Simulation summary

According to LC-ωPBE-D3(BJ)/SMD//B3LYP-D4 with no outer waters and a literature proton hydration energy, the aqueous-phase conversion of [CoCl(H₂O)₅]⁺ to [CoCl(OH)(H₂O)₃] with release of H₂O and H⁺ (remark: the same calculation in ωB97M-V/SMD missed its lab check; the method's mean absolute error on like measurements is 4.1 log units) has a pKa at 25 °C of 9.9.
At the r2SCAN-D4/SMD//B3LYP-D4 with no outer waters and a literature proton hydration energy level, the acid dissociation [Cu(C₆H₅N₃)(H₂O)₅]²⁺ ⇌ [Cu(C₆H₄N₃)(H₂O)₄]⁺ + H₂O + H⁺ in water (ligand, in any protonation state: benzotriazole) (remark: the same calculation in ωB97M-V/SMD missed its lab check; the method's mean absolute error on like measurements is 4.0 log units; a structure keeps a stray imaginary mode) shows a pKa at 25 °C of 2.5.
At the PBE0-D3(BJ)/SMD//B3LYP-D4 with 12 explicit outer waters level, the aqueous equilibrium [PO2(OH)2]⁻ ⇌ [PO3(OH)]²⁻ + H⁺ (remark: the same calculation in ωB97M-V/SMD missed its lab check; the method's mean absolute error on like measurements is 2.2 log units) shows a pKa at 25 °C of 5.5.
According to PBE0-D3(BJ)/SMD//B3LYP-D4 with 12 explicit outer waters, the acid dissociation [Ce(SO₄)(H₂O)₇]⁺ ⇌ [Ce(SO₄)(OH)(H₂O)₆] + H⁺ in water (ligand, in any protonation state: sulfate) (remark: the same calculation in ωB97M-V/SMD missed its lab check; the method's mean absolute error on like measurements is 2.2 log units) has a pKa at 25 °C of 9.3.
At the PBE0-D3(BJ)/SMD//B3LYP-D4 with 12 explicit outer waters level, the aqueous equilibrium [HfCl(OH)3(H2O)2] ⇌ [HfCl(OH)4(H2O)]⁻ + H⁺ (remark: the same calculation in ωB97M-V/SMD missed its lab check; the method's mean absolute error on like measurements is 2.2 log units) shows a pKa at 25 °C of 4.4.
At the PBE0-D3(BJ)/SMD//B3LYP-D4 with 12 explicit outer waters level, the aqueous equilibrium [BF2(OH)(H2O)] ⇌ [BF2(OH)2]⁻ + H⁺ (remark: the same calculation in ωB97M-V/SMD missed its lab check; the method's mean absolute error on like measurements is 2.2 log units) shows a pKa at 25 °C of 2.5.
At the ωB97M-V/SMD//B3LYP-D4 with 12 explicit outer waters plus a DLPNO-CCSD(T) correction found without them level, the aqueous-phase conversion of [Pb(H₂PO₄)(H₂O)₄]⁺ to [Pb(HPO₄)(H₂O)₃] with release of H₂O and H⁺ (ligand, in any protonation state: phosphate) (remark: the same calculation in ωB97M-V/SMD missed its lab check; the method's mean absolute error on like measurements is 1.9 log units) shows a pKa at 25 °C of 3.7.
At the r2SCAN-D4/SMD//B3LYP-D4 with 12 explicit outer waters level, the aqueous equilibrium [ReO3F(H2O)2] ⇌ [ReO3F(OH)]⁻ + H2O + H⁺ (remark: the same calculation in ωB97M-V/SMD missed its lab check; the method's mean absolute error on like measurements is 2.6 log units) shows a pKa at 25 °C of 4.3.
At the DLPNO-CCSD(T)/CBS//B3LYP-D4 plus ωB97M-V/SMD solvation with no outer waters and a literature proton hydration energy level, the formation of [MoO₃Cl]⁻ from [MoO₂Cl(OH)(H₂O)₂] in aqueous solution with release of 2 H₂O and one H⁺ (remark: the same calculation in ωB97M-V/SMD missed its lab check; the method's mean absolute error on like measurements is 4.4 log units) shows a pKa at 25 °C of -3.1.
At the r2SCAN-D4/SMD//B3LYP-D4 with 12 explicit outer waters level, the acid dissociation [Co(C₆H₅O₂)(H₂O)₄]⁺ ⇌ [Co(C₆H₄O₂)(H₂O)₄] + H⁺ in water (ligand, in any protonation state: catecholate) (remark: the same calculation in ωB97M-V/SMD missed its lab check; the method's mean absolute error on like measurements is 2.6 log units) shows a pKa at 25 °C of 2.4.
At the r2SCAN-D4/SMD//B3LYP-D4 with 12 explicit outer waters level, the aqueous equilibrium C10H18N2O8²⁺ ⇌ C10H17N2O8⁺ + H⁺ (ligand, in any protonation state: ethylenediaminetetraacetate) (remark: the method's mean absolute error on like measurements is 2.0 log units) shows a pKa at 25 °C of -2.6.
At the r2SCAN-D4/SMD//B3LYP-D4 with 12 explicit outer waters level, the aqueous equilibrium [Ce(H2PO4)(H2O)8]³⁺ ⇌ [Ce(H2PO4)(OH)(H2O)6]²⁺ + H2O + H⁺ (ligand, in any protonation state: phosphate) (remark: the same calculation in ωB97M-V/SMD missed its lab check; the method's mean absolute error on like measurements is 2.6 log units) shows a pKa at 25 °C of -2.7.
According to PBE0-D3(BJ)/SMD//B3LYP-D4 with 12 explicit outer waters, the aqueous-phase conversion of [Fe(C₆H₆O₇)(H₂O)₄]⁺ to [Fe(C₆H₅O₇)(H₂O)₃] with release of H₂O and H⁺ (ligand, in any protonation state: citrate) (remark: the same calculation in ωB97M-V/SMD missed its lab check; the method's mean absolute error on like measurements is 2.2 log units) has a pKa at 25 °C of 0.5.
At the ωB97M-V/SMD//B3LYP-D4 with 12 explicit outer waters level, [NbO(C₃H₂O₄)(OH)(H₂O)₂] = [NbO(C₃H₂O₄)(OH)₂(H₂O)]⁻ + H⁺ in aqueous solution (ligand, in any protonation state: malonate) (remark: this method missed its lab check; the method's mean absolute error on like measurements is 1.6 log units) shows a pKa at 25 °C of 0.6 and a standard Gibbs energy of reaction at 25 °C of 3.3 kJ/mol.
At the r2SCAN-D4/SMD//B3LYP-D4 with no outer waters and a literature proton hydration energy level, the loss of H⁺ from [Cu(NH₃)(H₂O)₄]²⁺ to form [Cu(NH₃)(OH)(H₂O)₃]⁺ in aqueous solution (remark: the same calculation in ωB97M-V/SMD missed its lab check; the method's mean absolute error on like measurements is 4.0 log units) shows a pKa at 25 °C of 4.1.
At the r2SCAN-D4/SMD//B3LYP-D4 with no outer waters and a literature proton hydration energy level, the aqueous equilibrium C4H5NO2 ⇌ C4H4NO2⁻ + H⁺ (ligand, in any protonation state: succinimidate) (remark: the same calculation in ωB97M-V/SMD missed its lab check; the method's mean absolute error on like measurements is 3.4 log units) shows a pKa at 25 °C of 12.6.